First-principles data

the reaction RhCl(PF3)2* → Rh(PF3)2* + Cl* on Rh(111) precovered with 7.6 CO per nm², 1.57 nm² cell / rev-vdW-DF2 / Rh-Cl distance in the transition state (breaking bond): 3.21 Å / magnitude of the transition state's imaginary frequency (rigid slab): 39 cm-1 / net Bader charge on the adsorbate in the transition state: -0.13 e / zero-point correction to the forward barrier: -0.01 eV